Simulation summary

vdW-DF3-opt1 predicts that rhombohedral BaSrAuGa in R3m (in the BaSrIrGa lattice) has a DOS near E_F (about ±0.2 eV) of 0.912 states/eV per atom and a Fermi velocity averaged over the Fermi surface of 2.870 10⁵ m/s.
r2SCAN+SOC predicts that cubic LuAgZn₂ in Fm3̄m has a DOS near E_F (about ±0.2 eV) of 0.328 states/eV per atom and a Fermi velocity averaged over the Fermi surface of 7.280 10⁵ m/s.
WC gives cubic AgNiP in F4̄3m a DOS near E_F (about ±0.2 eV) of 0.652 states/eV per atom, a Fermi velocity averaged over the Fermi surface of 5.925 10⁵ m/s, an elastic modulus C11 of 197.4 GPa and an elastic modulus C12 of 117.1 GPa.
HISS+SOC predicts that monoclinic SnMoSe₄ in Cm has a DOS near E_F (about ±0.2 eV) of 0.309 states/eV per atom.
HSE06 predicts that orthorhombic TaZn₂ in Immm (in the TaPd₂ lattice) has a DOS near E_F (about ±0.2 eV) of 0.732 states/eV per atom and a Fermi velocity averaged over the Fermi surface of 3.770 10⁵ m/s.
AM05 predicts that cubic BaCd₄La in F4̄3m (in the BaMg₄La lattice) has a DOS near E_F (about ±0.2 eV) of 0.795 states/eV per atom.
LDA predicts that tetragonal MgNi in P4/mmm has a DOS near E_F (about ±0.2 eV) of 0.344 states/eV per atom and a Fermi velocity averaged over the Fermi surface of 6.338 10⁵ m/s.
MS2 gives cubic CaLi in Pm3̄m a DOS near E_F (about ±0.2 eV) of 0.900 states/eV per atom and a Fermi velocity averaged over the Fermi surface of 5.607 10⁵ m/s.
r²SCAN gives cubic Mn₂CoGa in F4̄3m a DOS near E_F (about ±0.2 eV) of 0.253 states/eV per atom, a Fermi velocity averaged over the Fermi surface of 6.679 10⁵ m/s, an electron spin polarization in an energy window around E_F of 67.83 % and a highest spin magnetic moment among all atomic sites of 3.675 Bohr magnetons.
r²SCAN gives tetragonal VTi₂W₃ in P4/mmm a DOS near E_F (about ±0.2 eV) of 1.362 states/eV per atom.
r2SCAN+SOC gives tetragonal SrRh₂Sn₂ in I4/mmm (in the SrAg₂Sn₂ lattice) a DOS near E_F (about ±0.2 eV) of 0.710 states/eV per atom.
WC predicts that Ta2WMo2 in I4mm has a DOS near E_F (about ±0.2 eV) of 0.514 states/eV per atom.